Simulation summary

At the r2SCAN+SOC level, a substitutional tungsten impurity at the titanium site in epsilon-Ti2N (space group P42/mnm) (1-in-16 replacement) shows a D(E) averaged from about 0.4 eV below to about 0.4 eV above EF of 0.466 states/eV per atom.
According to TPSS, PdPtNi2GeTi (space group P4mm) (remark: doubtful: the average over energy may be far from the value at the Fermi level itself, and can even change the other way) has a D(E) averaged from about 0.4 eV below to about 0.4 eV above EF of 0.501 states/eV per atom.